| compound | symmetry | system | functional | result |
|---|---|---|---|---|
| HfZrAg2 | P4mm | - | DFT-r2SCAN | formation energy -0.1 eV atom⁻¹ |
| MgGa12 | Im-3 | neutral Ga interstitial, 26-atom cell | HISS | near-Fermi-level density of states (DOS, window half-width ≈ 0.4 eV) 0.312 states/eV per atom |